Ta3VGa2C2 (P3m1); DFT (r2SCAN); Ga 4p PDOS per atom integrated over occupied states 2.2; centre of gravity of the occupied Ga 4p states with respect to the Fermi energy -3.50 eV; C 2p PDOS per atom integrated over occupied states 3.3; centre of gravity of the occupied C 2p states with respect to the Fermi energy -5.14 eV
Sc₂TaFe (P4mm, no. 99); DFT (r2SCAN); Sc 3d PDOS per atom integrated over occupied states 1.9; centre of gravity of the occupied Sc 3d states with respect to the Fermi energy -1.18 eV; Ta 5d PDOS per atom integrated over occupied states 4.2; centre of gravity of the occupied Ta 5d states with respect to the Fermi energy -1.99 eV; Fe 3d PDOS per atom integrated over occupied states 6.9; centre of gravity of the occupied Fe 3d states with respect to the Fermi energy -1.94 eV
stannite Cu₂HgGeTe₄; r2SCAN+rVV10; Ge 4p PDOS per atom integrated over occupied states 2.4; Te 5s PDOS per atom integrated over occupied states 1.8; centre of gravity of the occupied Te 5s states with respect to the Fermi energy -11.84 eV; Te 5p PDOS per atom integrated over occupied states 4.5; centre of gravity of the occupied Te 5p states with respect to the Fermi energy -3.32 eV
Na₂Si₃O₇ (C2/c, no. 15); DFT (r2SCAN); Si 3p PDOS per atom integrated over occupied states 0.9; VBM-referenced center of mass of the occupied Si 3p partial DOS -5.04 eV; O 2p PDOS per atom integrated over occupied states 5.2; VBM-referenced center of mass of the occupied O 2p partial DOS -2.83 eV
LaNi₂GaP (P4/nmm, no. 129); DFT (r2SCAN); Ga 4s PDOS per atom integrated over occupied states 1.1; centre of gravity of the occupied Ga 4s states with respect to the Fermi energy -6.50 eV; Ga 4p PDOS per atom integrated over occupied states 2.3; centre of gravity of the occupied Ga 4p states with respect to the Fermi energy -3.06 eV; P 3p PDOS per atom integrated over occupied states 3.8; centre of gravity of the occupied P 3p states with respect to the Fermi energy -4.14 eV
Ba6SeS5 (C2/m); r2SCAN+rVV10; Ba 5p PDOS per atom integrated over occupied states 6.0; VBM-referenced center of mass of the occupied Ba 5p partial DOS -11.61 eV; Se 4p PDOS per atom integrated over occupied states 5.5; VBM-referenced center of mass of the occupied Se 4p partial DOS -0.64 eV; S 3p PDOS per atom integrated over occupied states 5.5; VBM-referenced center of mass of the occupied S 3p partial DOS -0.80 eV
Ti₆GaP₂ (P-62m, no. 189); DFT (r2SCAN); Ti 3d PDOS per atom integrated over occupied states 3.0; centre of gravity of the occupied Ti 3d states with respect to the Fermi energy -1.52 eV; Ga 4s PDOS per atom integrated over occupied states 1.2; centre of gravity of the occupied Ga 4s states with respect to the Fermi energy -7.01 eV; Ga 4p PDOS per atom integrated over occupied states 2.7; centre of gravity of the occupied Ga 4p states with respect to the Fermi energy -2.31 eV
CaAs2O6 (P63/mcm); DFT (r2SCAN); As 4s PDOS per atom integrated over occupied states 0.7; VBM-referenced center of mass of the occupied As 4s partial DOS -9.14 eV; As 4p PDOS per atom integrated over occupied states 1.2; VBM-referenced center of mass of the occupied As 4p partial DOS -5.05 eV; O 2p PDOS per atom integrated over occupied states 5.0; VBM-referenced center of mass of the occupied O 2p partial DOS -2.27 eV
CuInHfTe3 (P21/m); r2SCAN+rVV10; Cu 3d PDOS per atom integrated over occupied states 9.8; VBM-referenced center of mass of the occupied Cu 3d partial DOS -3.00 eV; In 5s PDOS per atom integrated over occupied states 1.9; VBM-referenced center of mass of the occupied In 5s partial DOS -3.96 eV; In 5p PDOS per atom integrated over occupied states 1.1; Hf 5d PDOS per atom integrated over occupied states 2.9
RbTl₂F₃ (Pmc2₁, no. 26); r2SCAN+rVV10; F 2p PDOS per atom integrated over occupied states 5.7; VBM-referenced center of mass of the occupied F 2p partial DOS -2.55 eV
Rb₃K₂CuAs₂ (R-3m, no. 166); r2SCAN+rVV10; Rb 4p PDOS per atom integrated over occupied states 6.0; VBM-referenced center of mass of the occupied Rb 4p partial DOS -12.60 eV; K 3p PDOS per atom integrated over occupied states 6.0; VBM-referenced center of mass of the occupied K 3p partial DOS -14.88 eV; Cu 3d PDOS per atom integrated over occupied states 9.8; VBM-referenced center of mass of the occupied Cu 3d partial DOS -1.99 eV
Y₂FeZnC (P4/mmm, no. 123); DFT (r2SCAN); Y 4d PDOS per atom integrated over occupied states 2.3; centre of gravity of the occupied Y 4d states with respect to the Fermi energy -2.06 eV; Fe 3d PDOS per atom integrated over occupied states 6.7; centre of gravity of the occupied Fe 3d states with respect to the Fermi energy -2.25 eV; Zn 3d PDOS per atom integrated over occupied states 9.9; centre of gravity of the occupied Zn 3d states with respect to the Fermi energy -7.22 eV
ZrNi₄Si₂ (P4₂/mnm, no. 136); DFT (r2SCAN); Zr 4d PDOS per atom integrated over occupied states 3.2; centre of gravity of the occupied Zr 4d states with respect to the Fermi energy -2.75 eV; Ni 3d PDOS per atom integrated over occupied states 8.9; centre of gravity of the occupied Ni 3d states with respect to the Fermi energy -2.27 eV; Si 3p PDOS per atom integrated over occupied states 3.1; centre of gravity of the occupied Si 3p states with respect to the Fermi energy -4.15 eV
NiPdZn₂ (P4/mmm, no. 123); DFT (r2SCAN); Ni 3d PDOS per atom integrated over occupied states 9.1; centre of gravity of the occupied Ni 3d states with respect to the Fermi energy -1.83 eV; Pd 4d PDOS per atom integrated over occupied states 9.6; centre of gravity of the occupied Pd 4d states with respect to the Fermi energy -3.34 eV; Zn 3d PDOS per atom integrated over occupied states 10; centre of gravity of the occupied Zn 3d states with respect to the Fermi energy -7.47 eV
CaAg2Au4Ga (R-3m); DFT (r2SCAN); Ag 4d PDOS per atom integrated over occupied states 9.9; centre of gravity of the occupied Ag 4d states with respect to the Fermi energy -4.73 eV; Au 5d PDOS per atom integrated over occupied states 9.7; centre of gravity of the occupied Au 5d states with respect to the Fermi energy -4.61 eV; Ga 4s PDOS per atom integrated over occupied states 1.4; centre of gravity of the occupied Ga 4s states with respect to the Fermi energy -6.64 eV
TaV₂Te₆ (C2/m, no. 12); r2SCAN+rVV10; Te 5p PDOS per atom integrated over occupied states 4.3; centre of gravity of the occupied Te 5p states with respect to the Fermi energy -2.90 eV
LaMoB₃ (P2₁/m, no. 11); DFT (r2SCAN); La 5d PDOS per atom integrated over occupied states 2.3; centre of gravity of the occupied La 5d states with respect to the Fermi energy -3.11 eV; La 4f PDOS per atom integrated over occupied states 0.2; centre of gravity of the occupied La 4f states with respect to the Fermi energy -1.83 eV; Mo 4d PDOS per atom integrated over occupied states 5.1; centre of gravity of the occupied Mo 4d states with respect to the Fermi energy -3.13 eV
Mg₄ZrAu₅ (P4/mmm, no. 123); DFT (r2SCAN); Zr 4d PDOS per atom integrated over occupied states 3.2; centre of gravity of the occupied Zr 4d states with respect to the Fermi energy -2.34 eV; Au 5d PDOS per atom integrated over occupied states 9.8; centre of gravity of the occupied Au 5d states with respect to the Fermi energy -5.09 eV
Lu₂O₃ (R-3c, no. 167); DFT (r2SCAN); Lu 5d PDOS per atom integrated over occupied states 1.2; VBM-referenced center of mass of the occupied Lu 5d partial DOS -2.48 eV; Lu 4f PDOS per atom integrated over occupied states 14; VBM-referenced center of mass of the occupied Lu 4f partial DOS -1.56 eV; O 2p PDOS per atom integrated over occupied states 4.9; VBM-referenced center of mass of the occupied O 2p partial DOS -1.89 eV
Bi₂MoO₆ (I-42m, no. 121); DFT (r2SCAN); Bi 6s PDOS per atom integrated over occupied states 1.8; VBM-referenced center of mass of the occupied Bi 6s partial DOS -7.96 eV; Bi 6p PDOS per atom integrated over occupied states 1.2; VBM-referenced center of mass of the occupied Bi 6p partial DOS -3.67 eV; Mo 4d PDOS per atom integrated over occupied states 3.4; VBM-referenced center of mass of the occupied Mo 4d partial DOS -4.07 eV
Ti2FePdSb2 (I-42d); DFT (r2SCAN); Sb 5s PDOS per atom integrated over occupied states 1.5; VBM-referenced center of mass of the occupied Sb 5s partial DOS -10.44 eV; Sb 5p PDOS per atom integrated over occupied states 3.8; VBM-referenced center of mass of the occupied Sb 5p partial DOS -3.84 eV
C20H20Cl2CoN4O10 (P-1); r2SCAN+rVV10; N 2p PDOS per atom integrated over occupied states 3.4; VBM-referenced center of mass of the occupied N 2p partial DOS -4.90 eV; H 1s PDOS per atom integrated over occupied states 0.6; VBM-referenced center of mass of the occupied H 1s partial DOS -6.83 eV; Co 3d PDOS per atom integrated over occupied states 7.2; VBM-referenced center of mass of the occupied Co 3d partial DOS -1.72 eV
Ca2FeO3Br (P4/nmm); r2SCAN+U+rVV10; Fe 3d PDOS per atom integrated over occupied states 5.7; VBM-referenced center of mass of the occupied Fe 3d partial DOS -5.30 eV; O 2p PDOS per atom integrated over occupied states 5.3; VBM-referenced center of mass of the occupied O 2p partial DOS -2.57 eV; Br 4p PDOS per atom integrated over occupied states 5.7; VBM-referenced center of mass of the occupied Br 4p partial DOS -2.13 eV
KAgSnBr₆ (P-31c, no. 163); r2SCAN+rVV10; K 3p PDOS per atom integrated over occupied states 6.0; VBM-referenced center of mass of the occupied K 3p partial DOS -12.66 eV; Ag 4d PDOS per atom integrated over occupied states 9.9; VBM-referenced center of mass of the occupied Ag 4d partial DOS -1.85 eV; Sn 5s PDOS per atom integrated over occupied states 1.2; VBM-referenced center of mass of the occupied Sn 5s partial DOS -8.08 eV